Computed values

crystal & system & functional & remark & result \\
\hline
the gas-phase protolysis Si(CH3)(N(CH3)2)(OCH3)2 + CH3OH → Si(N(CH3)2)(OCH3)3 + CH4 & - & ωB97X-D3(BJ) & - & entropy of reaction at 298 K and 1 bar -30.0 J/(mol K); ZPE contribution to the enthalpy of reaction -0.6 kJ/mol \\
gas-phase Rh(hfac)(CO)$_{2}$ + H$_{2}$O oxidative addition yielding RhH(hfac)(OH)(CO)$_{2}$ & hfac: hexafluoroacetylacetonate & ωB97X-D3(BJ) & - & entropy of reaction at 298 K and 1 bar -143.8 J/(mol K); ZPE contribution to the enthalpy of reaction 3.7 kJ/mol \\
gas-phase conversion of TiBr$_{4}$ to Ti(CH$_{3}$CH$_{2}$O)Br$_{3}$ via protonolysis by CH$_{3}$CH$_{2}$OH with release of HBr & - & ωB97X-D3(BJ) & - & entropy of reaction at 298 K and 1 bar 1.2 J/(mol K); ZPE contribution to the enthalpy of reaction -11.3 kJ/mol \\
gas-phase ligand exchange Al(CH3CH(CH3)O)(CH3)2 + SiCl(CH3)3 → Al(CH3)2Cl + Si(CH3)3(OCH(CH3)2) & - & ωB97X-D3(BJ) & - & entropy of reaction at 298 K and 1 bar -7.3 J/(mol K); ZPE contribution to the enthalpy of reaction 0.3 kJ/mol \\
the gas-phase ligand exchange NbI5 + Al(C2H5)3 → Nb(C2H5)I4 + Al(C2H5)2I & - & ωB97X-D3(BJ) & - & entropy of reaction at 298 K and 1 bar 6.6 J/(mol K); ZPE contribution to the enthalpy of reaction 4.2 kJ/mol \\
bimolecular gas-phase exchange MoF$_{5}$ + SiH(CH$_{3}$)$_{3}$ → MoHF$_{4}$ + SiF(CH$_{3}$)$_{3}$ & - & ωB97X-D3(BJ) & - & entropy of reaction at 298 K and 1 bar -2.3 J/(mol K); ZPE contribution to the enthalpy of reaction -0.2 kJ/mol \\
the gas-phase ligand exchange Sc(acac)3 + BH3 → ScH(acac)2 + BH2OC(CH3)(CHC(CH3)(O)) & acac: acetylacetonate & ωB97X-D3(BJ) & - & entropy of reaction at 298 K and 1 bar 25.6 J/(mol K); ZPE contribution to the enthalpy of reaction 9.7 kJ/mol \\
gas-phase protolysis Ni(Me-amd)2 + HCOOH → Ni(Me-amd)(HCOO) + HMe-amd & HMe-amd: N,N'-dimethylacetamidine, Me-amd: N,N'-dimethylacetamidinate & ωB97X-D3(BJ) & spin-contaminated & entropy of reaction at 298 K and 1 bar 20.8 J/(mol K); ZPE contribution to the enthalpy of reaction 2.5 kJ/mol \\
bimolecular gas-phase exchange W(CH$_{3}$)$_{6}$ + AlH$_{3}$ → WH(CH$_{3}$)$_{5}$ + AlH$_{2}$(CH$_{3}$) & - & ωB97X-D3(BJ) & - & entropy of reaction at 298 K and 1 bar 42.9 J/(mol K); ZPE contribution to the enthalpy of reaction 1.0 kJ/mol \\
bimolecular gas-phase exchange VOCl$_{3}$ + AlH(CH$_{3}$)$_{2}$ → VH(O)Cl$_{2}$ + Al(CH$_{3}$)$_{2}$Cl & - & ωB97X-D3(BJ) & - & entropy of reaction at 298 K and 1 bar 15.1 J/(mol K); ZPE contribution to the enthalpy of reaction 1.7 kJ/mol \\
bimolecular gas-phase exchange HfH$_{2}$I$_{2}$ + BH$_{3}$ → HfH$_{3}$I + BH$_{2}$I & - & ωB97X-D3(BJ) & - & entropy of reaction at 298 K and 1 bar 13.5 J/(mol K); ZPE contribution to the enthalpy of reaction -3.1 kJ/mol \\
gas-phase conversion of Ti(NH$_{2}$)$_{2}$I$_{2}$ to Ti(NH$_{2}$)$_{3}$I via protonolysis by NH$_{3}$ with release of HI & - & ωB97X-D3(BJ) & - & entropy of reaction at 298 K and 1 bar -7.6 J/(mol K); ZPE contribution to the enthalpy of reaction -11.5 kJ/mol \\
bimolecular gas-phase exchange GaH(CH$_{3}$)$_{2}$ + SiH$_{4}$ → GaH$_{2}$(CH$_{3}$) + SiH$_{3}$CH$_{3}$ & - & ωB97X-D3(BJ) & - & entropy of reaction at 298 K and 1 bar 8.2 J/(mol K); ZPE contribution to the enthalpy of reaction 1.7 kJ/mol \\
bimolecular gas-phase exchange WH$_{2}$Cl$_{4}$ + BH$_{3}$ → WH$_{3}$Cl$_{3}$ + BH$_{2}$Cl & - & ωB97X-D3(BJ) & - & entropy of reaction at 298 K and 1 bar 11.5 J/(mol K); ZPE contribution to the enthalpy of reaction 5.6 kJ/mol \\
gas-phase reaction TiMe4 + H2S → TiMe3(SH) + CH4 & - & PBE0-D3(BJ) & not checked against measurements & reaction entropy at 298 K and 1 bar 13 J/(mol K) \\
gas-phase protolysis Ti(N(CH3)2)2Cl2 + N2H4 → Ti(N(CH3)2)2(NH2NH)Cl + HCl & - & ωB97X-D3(BJ) & - & entropy of reaction at 298 K and 1 bar -28.1 J/(mol K); ZPE contribution to the enthalpy of reaction -13.7 kJ/mol \\
bimolecular gas-phase exchange MoOCl$_{4}$ + GeH$_{4}$ → MoH(O)Cl$_{3}$ + GeH$_{3}$Cl & - & ωB97X-D3(BJ) & - & entropy of reaction at 298 K and 1 bar 32.1 J/(mol K); ZPE contribution to the enthalpy of reaction 4.2 kJ/mol \\
reaction ReCl$_{5}$(g) + Si$_{2}$H$_{6}$(g) → Re(SiH$_{3}$)Cl$_{4}$(g) + SiH$_{3}$Cl(g) & - & ωB97X-D3(BJ) & - & entropy of reaction at 298 K and 1 bar 19.8 J/(mol K); ZPE contribution to the enthalpy of reaction 1.9 kJ/mol \\
gas-phase conversion of SiH(CH$_{3}$)$_{3}$ to CH$_{3}$SiH(CH$_{3}$)PH$_{2}$ via protonolysis by PH$_{3}$ with release of CH$_{4}$ & - & ωB97X-D3(BJ) & - & entropy of reaction at 298 K and 1 bar 5.6 J/(mol K); ZPE contribution to the enthalpy of reaction 5.1 kJ/mol \\
gas-phase addition reaction Rh[MeC(NMe)2](CO)$_{2}$ + CH$_{3}$OH → RhH[MeC(NMe)2](CH$_{3}$O)(CO)$_{2}$ & Me-amd: N,N'-dimethylacetamidinate & ωB97X-D3(BJ) & a species has a lower, rearranged form & entropy of reaction at 298 K and 1 bar -175.7 J/(mol K); ZPE contribution to the enthalpy of reaction -0.9 kJ/mol \\
gas-phase abstraction reaction of ReCl$_{5}$ with SiCl$_{3}$ to give ReCl$_{4}$ and SiCl$_{4}$ & - & ωB97X-D3(BJ) & - & entropy of reaction at 298 K and 1 bar -4.3 J/(mol K); ZPE contribution to the enthalpy of reaction 0.6 kJ/mol \\
the gas-phase protolysis ZrCl4 + (CH3)2NNH2 → Zr(CH3N(CH3)NH)Cl3 + HCl & - & ωB97X-D3(BJ) & - & entropy of reaction at 298 K and 1 bar -21.7 J/(mol K); ZPE contribution to the enthalpy of reaction -12.7 kJ/mol \\
bimolecular gas-phase exchange In(CH$_{3}$)Cl$_{2}$ + Al(CH$_{3}$)$_{3}$ → In(CH$_{3}$)$_{2}$Cl + Al(CH$_{3}$)$_{2}$Cl & - & ωB97X-D3(BJ) & - & entropy of reaction at 298 K and 1 bar 6.1 J/(mol K); ZPE contribution to the enthalpy of reaction 2.6 kJ/mol \\
the gas-phase silylation Ni(tmeda)Cl2 + SiHCl3 → Ni(SiCl3)(tmeda)Cl + HCl & tmeda: tetramethylethylenediamine & ωB97X-D3(BJ) & a ground state's spin is unsure & entropy of reaction at 298 K and 1 bar -24.7 J/(mol K); ZPE contribution to the enthalpy of reaction -6.6 kJ/mol \\
bimolecular gas-phase exchange InCl$_{3}$ + SiF$_{4}$ → InCl$_{2}$F + SiClF$_{3}$ & - & ωB97X-D3(BJ) & - & entropy of reaction at 298 K and 1 bar 23.8 J/(mol K); ZPE contribution to the enthalpy of reaction -1.8 kJ/mol \\
gas-phase protolysis Mo(CH2CHCH2)Cp(CO)2 + HN(CH3)2 → Mo(N(CH3)2)Cp(CO)2 + CH3CHCH2 & - & ωB97X-D3(BJ) & - & entropy of reaction at 298 K and 1 bar 17.9 J/(mol K); ZPE contribution to the enthalpy of reaction -6.5 kJ/mol \\
the gas-phase reaction Hf(N(CH3)2)3Cp + cyclo[NHSiH2NHSiH2] → Hf(NHSiH2NHSiH2N(CH3)2)(N(CH3)2)2Cp & second reactant: a molecular model of a silazane ring of two Si; surface modeled: silicon nitride & ωB97X-D3(BJ) & a structure keeps a stray imaginary mode & entropy of reaction at 298 K and 1 bar -188.8 J/(mol K); ZPE contribution to the enthalpy of reaction 8.9 kJ/mol \\
bimolecular gas-phase exchange TaH$_{2}$(CH$_{3}$)Cl$_{2}$ + BH$_{3}$ → TaH$_{3}$Cl$_{2}$ + BH$_{2}$CH$_{3}$ & - & ωB97X-D3(BJ) & - & entropy of reaction at 298 K and 1 bar 22.0 J/(mol K); ZPE contribution to the enthalpy of reaction 2.4 kJ/mol \\
vapor-phase HCOOH addition to MoO$_{2}$Br$_{2}$ producing MoO(HCOO)(OH)Br$_{2}$ & - & ωB97X-D3(BJ) & - & entropy of reaction at 298 K and 1 bar -175.0 J/(mol K); ZPE contribution to the enthalpy of reaction 2.3 kJ/mol \\